We ran PBEsol on coherently strained Al on W(100) (remark: the same calculation in r2SCAN+rVV10 missed its lab check on wetting) and found that its layer 1 addition energy per atom, relative to the equilibrium bulk metal (negative: wets) is -1.86 eV, its layer-resolved formation energy per atom, ML 2, relative to unstrained bulk metal is 0.10 eV, its layer-resolved formation energy per atom, ML 3, relative to unstrained bulk metal is -0.23 eV, its change in surface energy on adding the first monolayer, relative to the bulk metal is -2.99 J/m², its cohesive energy per atom of the first monolayer on the substrate, including film–substrate bonding, vs. free atoms (positive = bound) is 5.67 eV and its energy of the substrate-capped first monolayer relative to the uncapped overlayer, per film atom is 2.41 eV.
We ran rev-vdW-DF2 on coherently strained Ni on Al(111) (remark: the same calculation in r2SCAN+rVV10 missed its lab check on wetting) and found that its layer 1 addition energy per atom, relative to the equilibrium bulk metal (negative: wets) is 0.12 eV, its layer-resolved formation energy per atom, ML 2, relative to unstrained bulk metal is 0.56 eV, its layer-resolved formation energy per atom, ML 3, relative to unstrained bulk metal is 0.30 eV, its change in surface energy on adding the first monolayer, relative to the bulk metal is 0.27 J/m² and its energy of the substrate-capped first monolayer relative to the uncapped overlayer, per film atom is -0.85 eV.
When pseudomorphic Al on bare TiN(111), ending in Ti is calculated with rev-vdW-DF2 (remark: the same calculation in r2SCAN+rVV10 missed its lab check on wetting; the slab's magnetism may be an artefact), the layer 1 addition energy per atom, relative to the equilibrium bulk metal (negative: wets) is -0.94 eV, the layer-resolved formation energy per atom, ML 2, relative to unstrained bulk metal is -0.08 eV, the layer-resolved formation energy per atom, ML 3, relative to unstrained bulk metal is 0.00 eV, the change in surface energy on adding the first monolayer, relative to the bulk metal is -1.96 J/m² and the cohesive energy per atom of the first monolayer on the substrate, including film–substrate bonding, vs. free atoms (positive = bound) is 4.29 eV.
When coherently strained Au on Ir(100) is calculated with r2SCAN+rVV10 (remark: this method missed its lab check on wetting), the layer 1 addition energy per atom, relative to the equilibrium bulk metal (negative: wets) is -0.53 eV, the layer-resolved formation energy per atom, ML 2, relative to unstrained bulk metal is -0.01 eV, the layer-resolved formation energy per atom, ML 3, relative to unstrained bulk metal is 0.04 eV, the change in surface energy on adding the first monolayer, relative to the bulk metal is -1.15 J/m², the cohesive energy per atom of the first monolayer on the substrate, including film–substrate bonding, vs. free atoms (positive = bound) is 4.35 eV and the energy of the substrate-capped first monolayer relative to the uncapped overlayer, per film atom is 1.64 eV.
When coherently strained Ru on Ag(100) is calculated with PBEsol (remark: the same calculation in r2SCAN+rVV10 missed its lab check on wetting), the layer 1 addition energy per atom, relative to the equilibrium bulk metal (negative: wets) is 2.32 eV, the layer-resolved formation energy per atom, ML 2, relative to unstrained bulk metal is -0.46 eV, the layer-resolved formation energy per atom, ML 3, relative to unstrained bulk metal is 0.83 eV, the change in surface energy on adding the first monolayer, relative to the bulk metal is 4.52 J/m², the cohesive energy per atom of the first monolayer on the substrate, including film–substrate bonding, vs. free atoms (positive = bound) is 5.45 eV and the energy of the substrate-capped first monolayer relative to the uncapped overlayer, per film atom is -0.70 eV.
We ran r2SCAN+rVV10 on coherently strained Al on V(100) (remark: this method missed its lab check on wetting; the slab's magnetism may be an artefact) and found that its layer 1 addition energy per atom, relative to the equilibrium bulk metal (negative: wets) is -1.17 eV, its layer-resolved formation energy per atom, ML 2, relative to unstrained bulk metal is 0.15 eV, its layer-resolved formation energy per atom, ML 3, relative to unstrained bulk metal is -0.02 eV, its change in surface energy on adding the first monolayer, relative to the bulk metal is -2.11 J/m², its cohesive energy per atom of the first monolayer on the substrate, including film–substrate bonding, vs. free atoms (positive = bound) is 4.90 eV and its energy of the substrate-capped first monolayer relative to the uncapped overlayer, per film atom is 0.75 eV.
We ran RPBE on coherently strained V on Ni(110) (remark: the same calculation in r2SCAN+rVV10 missed its lab check on wetting) and found that its layer 1 addition energy per atom, relative to the equilibrium bulk metal (negative: wets) is 0.08 eV, its change in surface energy on adding the first monolayer, relative to the bulk metal is 0.15 J/m², its cohesive energy per atom of the first monolayer on the substrate, including film–substrate bonding, vs. free atoms (positive = bound) is 4.75 eV and its energy of the substrate-capped first monolayer relative to the uncapped overlayer, per film atom is -0.47 eV.
We ran r2SCAN+rVV10 on a coherent epitaxial Ti layer on clean c-TaN(100) (remark: this method missed its lab check on wetting; depends on the slab's thickness, as the crystal is unstable; a soft, vacancy-free slab, unlike the real crystal; the slab's layers can slide, which moves energies by 0.2 eV) and found that its layer 1 addition energy per atom, relative to the equilibrium bulk metal (negative: wets) is -0.44 eV, its layer-resolved formation energy per atom, ML 2, relative to unstrained bulk metal is -0.18 eV, its change in surface energy on adding the first monolayer, relative to the bulk metal is -0.73 J/m² and its cohesive energy per atom of the first monolayer on the substrate, including film–substrate bonding, vs. free atoms (positive = bound) is 5.31 eV.
When coherently strained Ir on Al(110) is calculated with rev-vdW-DF2 (remark: the same calculation in r2SCAN+rVV10 missed its lab check on wetting; the first layer mixes with or tears the substrate; includes a change of the substrate itself), the layer 1 addition energy per atom, relative to the equilibrium bulk metal (negative: wets) is -1.62 eV, the change in surface energy on adding the first monolayer, relative to the bulk metal is -2.24 J/m² and the cohesive energy per atom of the first monolayer on the substrate, including film–substrate bonding, vs. free atoms (positive = bound) is 9.33 eV.
When coherently strained Pd on Ru(0001) is calculated with RPBE (remark: the same calculation in r2SCAN+rVV10 missed its lab check on wetting; this method wrongly makes the bulk metal magnetic), the layer 1 addition energy per atom, relative to the equilibrium bulk metal (negative: wets) is -0.48 eV, the layer-resolved formation energy per atom, ML 2, relative to unstrained bulk metal is 0.04 eV, the layer-resolved formation energy per atom, ML 3, relative to unstrained bulk metal is 0.04 eV and the change in surface energy on adding the first monolayer, relative to the bulk metal is -1.18 J/m².